According to r2SCAN, KYTi2O6 in Amm2 (on the lattice of KYHf2O6) has an electron effective mass m* of 2.93 m_e.
According to PBEsol, a sheet of In2ClBr (+1% biaxial strain in its plane) has an electron effective mass m* of 0.30 m_e.
According to PBE+U, TaLi2SbO6 in R-3, no. 148 has an electron effective mass m* of 0.63 m_e.
According to PBE+D3, Ag5PS4Cl2 in Amm2, no. 38 (ε_[001] = +2%, uniaxial) has an electron effective mass m* of 0.24 m_e.
According to PBEsol, MoLiCsSe4 in F-43m, no. 216 has an electron effective mass m* of 3.29 m_e.
According to r2SCAN, AlPO4 in P3_121, no. 152 (using the FePO4 cell parameters) has an electron effective mass m* of 0.53 m_e.
According to r2SCAN, Cs2NaBiI6 in Fm-3m (-1.5% biaxial strain in the (111) plane) (remark: doubtful) has an electron effective mass m* of 0.34 m_e.
According to LDA (VWN), ordered Ge0.25Si0.75O2 in C2/m, no. 12 has an electron effective mass m* of 0.47 m_e.